Computed values

optPBE-vdW predicts that Pd<sub>3</sub>ZrSr<sub>2</sub>Sb<sub>4</sub> (P-4m2) has a bulk elastic modulus of 71 GPa.